Simulation summary

| compound | theory | remark | result | measured |
|---|---|---|---|---|
| Sr2SnS4(100)/Sb2Te3(0001) | r2SCAN+rVV10 | - | work of separation W_sep 0.27 J/m²; minimum interfacial distance 3.24 Å; interfacial dipole shift -0.27 eV | - |
| CsS(010) on top of IrF3(0001) | r2SCAN+rVV10 with HSE06 band edges | - | valence band offset (CsS relative to IrF3) 0.69 eV; conduction band offset (CsS relative to IrF3) 0.16 eV | - |
| bilayer with ZrSe2 on top of HfSeS | HSE06 with r2SCAN's spin-orbit shift | - | theoretical bandgap of HfSeS 1.411 eV; theoretical bandgap of ZrSe2 1.075 eV | - |
| Zr(10-11)/SnSe(100) [Pnma] | r2SCAN+rVV10 | this method failed a lab check: work of separation | work of separation W_sep 2.65 J/m² | - |
| Sn/CdTe(001) interface | r2SCAN with HSE06 band edges | this method failed a lab check: a barrier's change between two contacts on one III–V crystal; this method failed a lab check: a barrier's change between two nitrides or other such compounds on Si or Ge | Φ_Bn 0.37 eV; Φ_Bp 0.87 eV | the interface of Sn with CdTe: conduction band offset 0.26 eV (in size, (111) face, alpha-Sn on CdTe(111), photoemission), valence band offset 1 eV (Sn's edge is the higher, Sn is the alpha phase) |
| In4Se3(010) on top of CsN3(110) | r2SCAN+rVV10 with HSE06 band edges | - | valence band offset (In4Se3 relative to CsN3) -0.14 eV; conduction band offset (In4Se3 relative to CsN3) -4.92 eV | - |
| PtSi(011)/Al(100) | r2SCAN+rVV10 | - | work of separation W_sep 2.07 J/m²; minimum interfacial distance 2.39 Å; ΔΦ (PtSi relative to Al) 0.70 eV | - |
| TiGa3/CdS(0001) interface | r2SCAN | - | γ_int 0.55 J/m² | - |